r2SCAN-D4//ωB97X-D3(BJ) predicts that the gas-phase dissociative electron attachment e⁻ + Si(OH)(OtBu)3 → Si(OH)(OtBu)2⁻ + OtBu (remark: not checked against measurements) has a thermochemical threshold energy at 0 K of 3.97 eV.
HSEsol predicts that Mg incorporated on the Al sublattice in corundum (Al2O3) (ground-state configuration in each charge state) (remark: the supercell may bias an open shell's anisotropy; not checked against measurements) has a slope of the formation energy with tensile biaxial strain in the (001) plane (charge 0) of -156 meV/%, a slope of the formation energy with tensile strain under uniaxial stress along [100] (charge 0, minimum over orientations) of -56 meV/% and a slope of the formation energy with tensile strain under uniaxial stress along [100] (charge 0, maximum over orientations) of -55 meV/%.
GGA-PBEsol predicts that TiO2:Nd,F (rutile, 1 Nd_Ti + 1 F_O in 8 f.u.) (minimum-energy configuration among those examined, no residual stress, sp. gr. P1, rutile parent-cell axes (a ≤ b)) (remark: not checked against measurements; the rutile cell is partly reconstructed; the cell is polar, so this may be a frozen ferroelectric's response; undoped rutile TiO2 comes out much too soft; includes local shifts around the defects) has an ionic polarization from formal charges of 5.7 μC/cm².
ωB97M-V//ωB97X-D3(BJ) predicts that the gas-phase dissociative electron attachment e⁻ + HfH(vinyl)3 → Hf(vinyl)3 + H⁻ (remark: not checked against measurements) has a thermochemical threshold energy at 0 K of 2.60 eV.